Simulation summary

reaction 2 Ir(C2H4)2Cp(g) + 9 AlH3(N(CH3)3)(g) → Ir2Al9(s) + 2 CpH(g) + 9 N(CH3)3(g) + 4 C2H4(g) + 25/2 H2(g) | RPBE//rev-vdW-DF2 (remark: this method missed its lab check, putting depositions too far uphill) | reaction energy (electronic) -8.15 eV | reaction free energy at 200 °C with each gas at 1 bar -18.70 eV | reaction free energy at 300 °C with each gas at 1 bar -20.76 eV | reaction free energy at 400 °C with each gas at 1 bar -22.83 eV
rutile TiO2 with 2 Al for Ti and 1 O vacancy in 8 formula units, lowest arrangement found, (100) film at 0% biaxial strain, space group Cm | DFT (LDA) (remark: not checked against measurements) | strain energy E_strain relative to the zero-stress cell 0.0 meV per formula unit | in-plane stress (σ_xx + σ_yy)/2 (tensile positive) 0.0 GPa
bare Mo(110), reaction MoO2Br2 → MoO2Br* + Br* at a full inhibitor layer of bis(dimethylamino)dimethylsilane (bound by SiMe2(NMe2)2 → SiC6H17N2* + ½ H2; 2.0 per nm²), 1.54 nm² cell | optB88-vdW//r2SCAN+rVV10 (remark: not checked against measurements; the inhibitors move aside, over an unknown barrier) | ΔE_rxn (separated reactants → adsorbed products) -4.43 eV
gaseous Rh(MeCp)(CO), name: carbonyl(methylcyclopentadienyl)rhodium | binary-encounter-Bethe (BEB) theory on Hartree-Fock orbitals with an ωB97M-V threshold (remark: not checked against measurements; Hartree-Fock's electronic state may differ from DFT's; a ground state's spin is unsure) | total electron ionization cross section at 8 eV 0.314 Å² | total electron ionization cross section at 10 eV 0.966 Å² | total electron ionization cross section at 12 eV 1.98 Å² | total electron ionization cross section at 15 eV 3.88 Å² | total electron ionization cross section at 20 eV 7.95 Å² | total electron ionization cross section at 30 eV 14.4 Å²
single F-for-O substitution in a low-density model of amorphous InGaZnO4 at 5.53 g/cm³, mean over sites | HISS (remark: a learned potential made the glass; not checked against measurements) | energy of the oxygen vacancy filling reaction with half a molecule of F2 (defect charge 0 unfilled and +1 filled, Fermi level at the conduction band minimum, negative if favoured) -4.40 eV | energy of the oxygen vacancy filling reaction with half a molecule of F2 (defect charge +2 unfilled and +1 filled, Fermi level at the conduction band minimum, negative if favoured) -5.31 eV
gaseous CrCl4, name: chromium tetrachloride | ωB97X-D3(BJ) | centre-to-ligand Cr–Cl distance 2.091 Å | smallest ∠(Cl–Cr–Cl) 109 degrees | largest Cl–Cr–Cl bond angle 110 degrees
amorphous In-Ga-Zn oxide (In:Ga:Zn = 2:1:1), Zn atom (bonded to 3 O; to 4 O without the defect; 2.99 Å from the defect) at interstitial H (charge +1; as a hydroxyl; nearest metals Zn at 2.3 Å, Ga at 2.4 Å, Zn at 2.9 Å, Zn at 3.0 Å and In at 3.0 Å) | DFT (r2SCAN) (remark: such values missed their lab check; a learned potential made the glass; the structure isn't a minimum in HSE06) | ⁶⁷Zn quadrupole coupling C_Q (eQV_zz/h) 40.1 MHz | EFG asymmetry parameter η 0.46
one Sb atom on free-standing 1L 1H-MoS2 with a 21.8°-misoriented 5-7 tilt boundary with S-S bonds | rev-vdW-DF2 on r2SCAN+rVV10 geometries (remark: the same calculation in r2SCAN+rVV10 missed its lab check) | binding energy at the most stable site, relative to the free atom (positive = bound) 0.84 eV | ΔE_TS for atom permeation, referenced to the gas-phase atom 0.27 eV | energy at the most stable site relative to an adatom on the pristine sheet -0.34 eV | energy at the top of the pass-through path measured from the adatom state on the pristine monolayer 0.76 eV
Sr-substituted polar orthorhombic Hf0.5Zr0.5O2 with Sr on 6.25% of cation sites and 3.12% of the O sites vacant to compensate it, (001) film at -2% biaxial strain, one quasi-random Hf15Zr15Sr2O62 cell | DFT (LDA) (remark: not checked against measurements) | unit-cell parameter a 5.115 Å | lattice constant b 4.902 Å | lattice constant c 5.138 Å
Mn-for-W substitution in a freestanding 2H-phase WS2 monolayer | hybrid DFT (HSE06) (remark: a hybrid suits the metal reservoir poorly; a lower bound, as the guest's own compounds aren't counted; not checked against measurements) | neutral-state formation energy at W-rich chemical potentials, with alpha-phase manganese as the Mn source 2.80 eV | neutral-state formation energy at S-rich chemical potentials, with alpha-phase manganese as the Mn source 0.05 eV
amorphous indium gallium zinc oxide with an atomic ratio of In:Ga:Zn = 10:1:1, O atom (bonded to 3 In; 3.15 Å from the defect) at an O vacancy holding two H (charge +2; as one H on metal and a hydroxyl; the missing O was bonded to 4 In; nearest metals In at 2.1 Å, In at 2.2 Å, In at 2.3 Å, In at 2.3 Å and In at 3.4 Å) | DFT (r2SCAN) (remark: such values missed their lab check; a learned potential made the glass) | ¹⁷O NMR quadrupolar coupling parameter C_Q 3.75 MHz | EFG asymmetry parameter η 0.22
bare copper(111), reaction C5HF6O2* + H2O → Hhfac + OH* at a full inhibitor layer of hexafluoroacetylacetone (enol) (bound by Hhfac → C5HO2F6* + ½ H2; 2.7 per nm²), 1.48 nm² cell | rev-vdW-DF2//r2SCAN+rVV10 (remark: r2SCAN+rVV10 missed its lab check on layers' densities and losses) | transition-state energy referenced to the reactants at infinite separation 0.49 eV | ΔE_rxn (separated reactants → adsorbed products) 0.46 eV | reaction energy between isolated reactants and isolated products 0.36 eV | by-product desorption energy -0.10 eV
SiHF2_ad → SiF2_ad + H_ad on IrSi (011) (Si-terminated, axes b < a < c) | harmonic transition-state theory on rev-vdW-DF2 (remark: this method missed its lab check on barriers; the barrier may be far too high, as the path may not begin at the reactant's lowest pose) | base-10 logarithm of the forward reaction rate constant in s⁻¹ at 200 °C 7.7 | base-10 logarithm of the forward reaction rate constant in s⁻¹ at 300 °C 8.5 | base-10 logarithm of the forward reaction rate constant in s⁻¹ at 400 °C 9.1 | lg(k_rev/s⁻¹) at 300 °C, site-normalised, unit coverages 5.8
amorphous SiO2 after drying, with 1.4 free OH/nm² and exposed, strained Si centers, surface Si atom (bonded to 4 O, and to N of the adsorbate; 1.5 Å below the adsorbate-free surface's top heavy atom) beside intact adsorbed benzotriazole, coverage 0.69 per nm² | r2SCAN ΔSCF on r2SCAN+rVV10 geometries (remark: its lab check passed, but had no case like this; one small patch, and a learned potential made the glass; the surface is metastable, as it has a lower form) | Si 2p3/2 core-electron binding energy (CEBE) from the adsorbate-free substrate's vacuum level on a scale anchored to one measured line 109.22 eV | Si 2p3/2 binding energy shift relative to the substrate peak 0.41 eV | initial-state contribution to the substrate-referenced silicon 2p3/2 binding-energy shift 0.76 eV | ΔBE_final(Si 2p3/2) vs. substrate peak -0.35 eV
Bi-substituted polar orthorhombic Hf0.5Zr0.5O2 with Bi on 18.8% of cation sites and 4.69% of the O sites vacant to compensate it, stress-free, one quasi-random Hf13Zr13Bi6O61 cell, single domain, axis 1 the long one and 3 along the polarization as counted from fluorite | r2SCAN+rVV10 (remark: not checked against measurements) | C11 317 GPa | C22 302 GPa | C33 322 GPa | C23 127 GPa | C13 104 GPa | C12 141 GPa
the gas-phase reaction HfCpCl3 + SiH3NHSiH3 → Hf(N(SiH3)2)Cl3 + CpH, second reactant: a molecular model of an imide bridge; surface modeled: silicon nitride | PW6B95-D3(BJ)//ωB97X-D3(BJ) (remark: not checked against measurements) | heat of reaction ΔH at 298 K 78.1 kJ mol⁻¹